Simulation summary

ωB97M-V//ωB97X-D3(BJ) run on gas-phase dissociation BMe3(NH3)⁺ → BMe2(NH3)⁺ + CH3 (remark: not checked against measurements) finished: E_diss at 0 K = 0.22 eV
r2SCAN meta-GGA run on amorphous indium gallium zinc oxide with an atomic ratio of In:Ga:Zn = 3:1:2, O atom (bonded to 2 In, 1 Ga and 1 Zn; 2.58 Å from the defect) at an O vacancy (charge 0; the missing O was bonded to 2 In, 1 Ga and 1 Zn; nearest metals In at 1.5 Å, In at 1.7 Å, Ga at 2.3 Å, Zn at 2.9 Å and Ga at 3.4 Å) (remark: not checked against measurements; a learned potential made the glass; includes a lasting rearrangement of the glass; with the core hole its sign may differ) finished: O 1s BE shift (initial state only) vs. mean O BE of the defect-free film = 0.51 eV, change in the atom's initial-state O 1s binding energy on introducing the defect = 0.17 eV
transition-state theory on optB88-vdW//r2SCAN+rVV10 run on clean (100) surface of TiN, reaction MoO2Br2 → MoO2Br* + Br*, 1.16 nm² cell, gas at 10 Pa (remark: r2SCAN+rVV10 missed its lab check on sticking probabilities) finished: E_a(from adsorbed state, 250 °C) in the Arrhenius rate law = 0.64 eV, log10 of the rate constant from the adsorbed state in s⁻¹ at 250 °C = 6.4, decadic logarithm of the reverse reaction rate constant, k in s⁻¹, at 250 °C = 10.9, log₁₀ of the forward reaction rate per surface site (s⁻¹) at 250 °C, back reaction ignored = 4.1
PBEsol ΔSCF on r2SCAN+rVV10 geometries run on bare monoclinic ZrO2(-111), C atom (bonded to 2 O and C, and to O of the surface) of intact adsorbed acetic acid, coverage 0.75 per nm² (remark: not checked against measurements; at best metastable, as a reacted form is lower) finished: C 1s core-level shift (CLS) from the line of C with bonds to 2 O and to C in gas-phase AcOH = -0.78 eV
rev-vdW-DF2 run on CH3C(CH2)CH2 adsorbed on Al/Rh-terminated RhAl(110) (remark: this method missed its lab check) finished: formation energy ΔE_f with respect to gaseous CH₄ and H₂ = 2.75 eV
HSE06 on r2SCAN geometries run on amorphous In-Zn-O with In:Zn = 1:2, In atom (neighbours O at 2.14, 2.17, 2.19, 2.24, 2.25 and 2.36 Å; nearest metal In at 3.13 Å; 2.77 Å from the defect) at interstitial H (charge +1; as a hydroxyl; nearest metals Zn at 2.3 Å, Zn at 2.4 Å, In at 2.4 Å, Zn at 2.4 Å and In at 2.8 Å) (remark: such values missed their lab check, which had only other elements; a learned potential made the glass; the sign means little, as η is near 1) finished: ¹¹⁵In nuclear quadrupole coupling constant (C_Q) = 166 MHz, asymmetry η_Q of the quadrupole coupling tensor = 0.94
r2SCAN+rVV10 run on Sr single atom on freestanding graphene with a V_6 hole (one C6 ring removed) edged by 6 substitutional N atoms, where it lands, in a periodic sheet of 66 atoms finished: work function on the adatom side of the sheet = 3.75 eV
DD-RSH-CAM run on CuAu-ordered GaAlAs2 (space group P-4m2), Bi on Al's site, an ordered alloy (remark: a further charge may be stable) finished: most positive thermodynamically stable charge state = 2 e, lowest stable charge state = 0.00 e
ωB97M-V/SMD//B3LYP-D4 with 12 explicit outer waters run on aqueous [Bi(OH)4]⁻, seesaw, singlet finished: mean sum of IAO partial charges on the outer water molecules = -0.55 e
PBEsol on HSE06 geometries run on diamond cubic Si (space group Fd-3m), In on Si's site next to interstitial O, charge 0, spin 1/2, about Cs symmetry, nucleus: Si with 4 Si at 2.35 to 2.37 Å, 3.73 Å from the atom with the most spin, mean of 2 alike (remark: the isotropic part lacks core polarization) finished: A_iso(²⁹Si) = -15.0 MHz, anisotropic ²⁹Si hyperfine constant b (A∥ = a + 2b) = -4.11 MHz
optB88-vdW//rev-vdW-DF2 run on reaction Ta(HI)N* → TaN* + HI* on N-terminated ε-TaN(10-11) (remark: the same calculation in rev-vdW-DF2 missed its lab check; the saddle is mainly another motion than the bond's breaking; further bonds break past the saddle) finished: E_TS − E_IS, with the adsorbed reactant as initial state = 0.51 eV
r2SCAN+rVV10 run on polar orthorhombic Hf₀.₅Zr₀.₅O₂ (space group 29) with cation-site Ga at 6.25% and compensating O vacancies on 1.56% of the O sublattice, (001) film at -1% biaxial strain, one quasi-random Hf15Zr15Ga2O63 cell, uniform polarization reversal with oxygen crossing the cation planes, through Pbcm (remark: not checked against measurements) finished: ΔE_sw (switching barrier) = 134.9 meV per formula unit, reaction energy of polarization switching, E_final − E_initial, without dopant rearrangement = 8.6 meV per formula unit, half of the polarisation reversal 2P_s along the c-axis = 70.3 μC/cm²
rev-vdW-DF2 run on the reaction CH3CH2CH2* → CH3CHCH2* + H* on Si-terminated C54-TiSi2(111) (remark: this method missed its lab check) finished: E_TS − E_IS, with the adsorbed reactant as initial state = 1.31 eV
PBEsol on rescaled r2SCAN geometries run on RhSi (space group Pnma, No. 62), free-standing [010] nanowire (d = 0.47 nm), 4 atoms per repeat, as Rh2Si2 (remark: not checked against measurements) finished: per-atom excess energy E_exc vs. bulk (0 K) = 1.624 eV per atom, energy relative to bulk, normalised to the nominal surface area (T = 0 K) = 2.28 J m⁻²
rev-vdW-DF2 run on clean α-Al₂O₃(0001) surface, ordered monolayer of the carboxylic acid C12H24O2 (R-COOH → RCOO* + H*, R = undecyl, H* on a surface anion), 2.56 molecules per nm², 1 per cell (remark: this kind of calculation missed its lab check; such tilts were far too large) finished: tail-group tilt (from surface normal) = 64 degrees
r2SCAN meta-GGA run on hydrogen interstitial close to the amorphous SiO₂/amorphous InGaZnO₄ interface, 3.5 Å into the amorphous InGaZnO4 from interface 1, bonded to 1 O at charge +1, bonded to 1 Ga at charge -1 (remark: one site in one model; one charge is only metastable; its depth differs with its charge; the same calculation in HSE06 missed its lab check) finished: (+1/-1) charge transition level above the VBM of amorphous InGaZnO₄ = 2.71 eV
r2SCAN+rVV10 run on 2×1-reconstructed Si₀.₅Ge₀.₅(100) surface, one H per dimer atom, etch step (*Ge)2(*GeH)SiF + HF(g) → (*Ge)2SiF2 + *GeH2 (HF breaking the Si-Ge dimer bond), at a site where one Si atom starts bonded to F at 1.61, Ge at 2.38, Ge at 2.39, Ge at 2.45 Å, 1.22 nm² cell (remark: one random arrangement of the alloy) finished: new Si–F bond length in the product = 1.60 Å, new Ge–H bond length in the product = 1.52 Å
r2SCAN meta-GGA run on Pt (space group Fm3̄m, No. 225), point defect Hᵢ, another low site, H next to 3 Pt, 1.71 Å from the nearest ideal Pt site (remark: run without spin, though r2SCAN would give the crystal moments; rough, from a coarse k-mesh) finished: relaxation volume = 3.9 Å³
ωB97X-D3(BJ) run on gaseous ZnF(NH2), name: amidofluorozinc finished: vibrational zero-point energy = 0.727 eV, min. harmonic vib. freq. = 160 1/cm, maximum harmonic wavenumber ν̃_max = 3664 1/cm
DFT-LDA run on TiO₂/SiO₂ superlattice (rutile phase, (101) stacking), 2 and 2 cation planes in turn, stress-free, space group P21/c, the ideal rutile cell's axes (remark: not checked against measurements) finished: a = 4.340 Å, unit-cell dimension b = 4.342 Å, cell parameter along the c axis = 2.822 Å, unit-cell volume per formula unit (V/Z) = 26.59 Å³, maximum deviation of the cell angles from 90° = 0.6 degrees
transition-state theory with Eckart tunneling on r2SCAN-D4//ωB97X-D3(BJ) run on gas-phase ligand exchange MoH2Cp2 + AlCl3 → MoH2CpCl + AlCpCl2 (remark: not checked against measurements; the pair may be trapped as a complex) finished: log10 rate constant (cm3 molecule-1 s-1, 100 °C, high-P limit) = -30.5, log10 rate constant (cm3 molecule-1 s-1, 200 °C, high-P limit) = -25.7, log10 rate constant (cm3 molecule-1 s-1, 300 °C, high-P limit) = -23.3, log10 rate constant (cm3 molecule-1 s-1, 400 °C, high-P limit) = -21.9
HSE06 hybrid DFT run on ZnO, (V_Zn + N_O) complex, charge 0, spin 1/2, about C1 symmetry, nucleus: O with 1 N at 1.37 Å and 2 Zn at 2.06 to 2.07 Å, part of the defect, 1.37 Å from the atom with the most spin (remark: this charge is never the stable one) finished: isotropic ¹⁷O hyperfine constant A_iso = -33.4 MHz, anisotropic ¹⁷O hyperfine coupling constant b (A∥ = a + 2b) = -40.2 MHz, ¹⁷O C_Q = -11.4 MHz, asymmetry of the EFG tensor = 0.22, N↑ − N↓ in the atom's Voronoi cell = 0.220 electrons, s-projected spin magnetization within the atom's PAW sphere = 0.005 electrons
DFT (PBEsol) run on bare monoclinic HfO₂ (1̄11) slab, band of the Mo-O stretch of O bonded to Hf and Mo (the higher in wavenumber of 2 such; one mode per cell) at the reacting site after the step MoO2Cl2 → MoO2Cl* + Cl*, 1.3 nm² cell (remark: the product may have lower forms) finished: mean length of the bonds involved in the stretch = 1.724 Å
transition-state theory on rev-vdW-DF2//r2SCAN+rVV10 run on W(110) with 5.3 Cl per nm² on its terrace, etch step *WOCl3 + *Cl → WOCl4(g) (the W is an adatom, and takes Cl from the terrace), 1.13 nm² cell (remark: not checked against measurements; the products lie above the transition state) finished: log10 of the rate coefficient for barrier crossing in s⁻¹ at 25 °C = 0.8, log10 of the rate coefficient for barrier crossing in s⁻¹ at 250 °C = 5.9, log10 of the rate coefficient for barrier crossing in s⁻¹ at 600 °C = 8.6